DFT results

According to MACE-MPA-0 (machine-learned potential), ordered Sn0.25Ge0.5625Si0.1875 (Cm, #8) has a formation energy of 0.1 eV atom⁻¹.